beta-silicon nitride, Cd$_{Si}$ defect, charge -1, spin 1/2, about Cs symmetry, nucleus: Cd with 4 N at 2.04 to 2.14 Å, part of the defect, 2.14 Å from the atom with the most spin by HSE06 (remark: the isotropic part lacks core polarization) -> cadmium-111 principal hyperfine constant smallest in magnitude 58.2 MHz, cadmium-111 principal hyperfine constant of middle magnitude 64.6 MHz, ¹¹¹Cd principal hyperfine coupling of largest magnitude 74.8 MHz